Calculated properties

Q: What does RPA, on RPBE's structures give for the (001) surface of Rh6InAl4Sn (P4/mmm)?
A: The CO adsorption energy E_ads calculated within the random-phase approximation (RPA) is -1.70 eV.

Task: estimate the RPA, on RPBE's structures result for the (011) surface of MnP-type IrSi (Pnma) (sites: 2).
Answer: CO adsorption energy E_ads calculated within the random-phase approximation (RPA) -1.02 eV

Q: What does RPA, on RPBE's structures give for the (10-14) surface of ZrTaC2 (R-3m) (sites: 2)?
A: The CO adsorption energy E_ads calculated within the random-phase approximation (RPA) is -0.50 eV.

Q: What does RPA, on RPBE's structures give for the Ruddlesden-Popper distrontium titanate(001) surface (I4/mmm, #139) (sites: 1)?
A: The CO adsorption energy E_ads calculated within the random-phase approximation (RPA) is 0.05 eV.

Q: What does RPA, on RPBE's structures give for the TiRh3Ga2(11-20) surface (P-3m1, #164) (sites: 2)?
A: The CO adsorption energy E_ads calculated within the random-phase approximation (RPA) is -1.29 eV.

Q: What does RPA, on RPBE's structures give for the Ir2B3(0001) surface (P6_3/mmc, #194)?
A: The CO adsorption energy E_ads calculated within the random-phase approximation (RPA) is -1.23 eV.

Q: What does RPA, on RPBE's structures give for the (01-12) surface of Sc4Ti3WN8 (R-3m)?
A: The CO adsorption energy E_ads calculated within the random-phase approximation (RPA) is -1.09 eV.

Task: estimate the RPA, on RPBE's structures result for the AgCuZnSiS4(010) surface (Pc, #7) (sites: 1).
Answer: CO adsorption energy E_ads calculated within the random-phase approximation (RPA) -0.35 eV

Q: What does RPA, on RPBE's structures give for the (10-10) surface of IrPdSn2 (P-3m1) (sites: 2)?
A: The CO adsorption energy E_ads calculated within the random-phase approximation (RPA) is -1.22 eV.

Task: estimate the RPA, on RPBE's structures result for the NiGaGe(111) surface (F-43m, #216) (sites: 2).
Answer: CO adsorption energy E_ads calculated within the random-phase approximation (RPA) -0.92 eV

Q: What does RPA, on RPBE's structures give for the Ti2Ir2PtZn(310) surface (C2/m, #12) (sites: 2)?
A: The CO adsorption energy E_ads calculated within the random-phase approximation (RPA) is -1.49 eV.

Task: estimate the RPA, on RPBE's structures result for the Zr6N5(021) surface (C2/m, #12).
Answer: CO adsorption energy E_ads calculated within the random-phase approximation (RPA) -2.26 eV

Task: estimate the RPA, on RPBE's structures result for the Ni2In2Sn(11-20) surface (P3m1, #156) (sites: 2).
Answer: CO adsorption energy E_ads calculated within the random-phase approximation (RPA) -0.85 eV

Q: What does RPA, on RPBE's structures give for the ScHfN2(001) surface (P4/nmm, #129) (sites: 1)?
A: The CO adsorption energy E_ads calculated within the random-phase approximation (RPA) is -0.48 eV.

Q: What does RPA, on RPBE's structures give for the AgCuSiS3(010) surface (Cc, #9) (sites: 1)?
A: The CO adsorption energy E_ads calculated within the random-phase approximation (RPA) is -0.36 eV.

Task: estimate the the study of adsorption in the RPA (on RPBE's orbitals and r2SCAN+rVV10's structures) result for the Mg4HfTi3N8(01-12) surface (R-3m, #166) (sites: 2).
Answer: CO adsorption energy E_ads calculated within the random-phase approximation (RPA) -0.24 eV and RPA energy of atop CO relative to its most stable non-atop site -0.34 eV

Q: What does RPA, on RPBE's structures give for the Ni2ZnGe3(0001) surface (R3m, #160) (sites: 2)?
A: The CO adsorption energy E_ads calculated within the random-phase approximation (RPA) is -0.70 eV.

Task: estimate the RPA, on RPBE's structures result for the (111) surface of Ba2PdSi3 (Pmm2) (sites: 2).
Answer: CO adsorption energy E_ads calculated within the random-phase approximation (RPA) -0.80 eV

Task: estimate the RPA, on RPBE's structures result for the (100) surface of Ni3InN (Pm-3m) (sites: 1).
Answer: CO adsorption energy E_ads calculated within the random-phase approximation (RPA) -1.33 eV

Q: What does RPA, on RPBE's structures give for the ZrVGe(001) surface (I4/mmm, #139) (sites: 2)?
A: The CO adsorption energy E_ads calculated within the random-phase approximation (RPA) is -1.18 eV.

Q: What does the study of adsorption in the RPA (on RPBE's orbitals and r2SCAN's structures) give for the (110) surface of AgCu2TaSe4 (P-42m) (sites: 1)?
A: The CO adsorption energy E_ads calculated within the random-phase approximation (RPA) is -1.21 eV.

Q: What does RPA, on RPBE's structures give for the Sc3Ti4ReN8(20-1) surface (Cm, #8) (sites: 2)?
A: The CO adsorption energy E_ads calculated within the random-phase approximation (RPA) is -1.50 eV.

Task: estimate the RPA, on RPBE's structures result for the (100) surface of PtBiSb (P213) (sites: 2).
Answer: CO adsorption energy E_ads calculated within the random-phase approximation (RPA) -0.47 eV

Q: What does RPA, on RPBE's structures give for the (101) surface of HfTi3Ir4 (I4/mmm) (sites: 2)?
A: The CO adsorption energy E_ads calculated within the random-phase approximation (RPA) is -1.26 eV.

Task: estimate the RPA, on RPBE's structures result for the delta3-molybdenum mononitride(10-10) surface (sites: 2).
Answer: CO adsorption energy E_ads calculated within the random-phase approximation (RPA) -0.95 eV

Q: What does RPA, on RPBE's structures give for the ScMg2Rh2(001) surface (I4/mmm, #139) (sites: 2)?
A: The CO adsorption energy E_ads calculated within the random-phase approximation (RPA) is -0.02 eV.

Q: What does RPA, on RPBE's structures give for the Ti3GaO(001) surface (Cmcm, #63)?
A: The CO adsorption energy E_ads calculated within the random-phase approximation (RPA) is -2.41 eV.

Q: What does RPA, on RPBE's structures give for the YIr3B(111) surface (Pm-3m, #221)?
A: The CO adsorption energy E_ads calculated within the random-phase approximation (RPA) is -1.93 eV.

Q: What does the study of adsorption in the RPA (on RPBE's orbitals and r2SCAN+rVV10's structures) give for the (110) surface of chalcopyrite CuGaSe2 (I-42d) (sites: 1)?
A: The CO adsorption energy E_ads calculated within the random-phase approximation (RPA) is -0.46 eV.

Q: What does RPA, on RPBE's structures give for the NiPdAl2(102) surface (P4/mmm, #123) (sites: 2)?
A: The CO adsorption energy E_ads calculated within the random-phase approximation (RPA) is -0.75 eV.

Q: What does RPA, on RPBE's structures give for the Rh2In3Sb(001) surface (Fmm2, #42) (sites: 2)?
A: The CO adsorption energy E_ads calculated within the random-phase approximation (RPA) is -0.53 eV.

Task: estimate the the study of adsorption in the RPA (on RPBE's orbitals and r2SCAN's structures) result for the fluorite cadmium(II) fluoride(111) surface (Fm-3m, #225) (sites: 1).
Answer: CO adsorption energy E_ads calculated within the random-phase approximation (RPA) -0.15 eV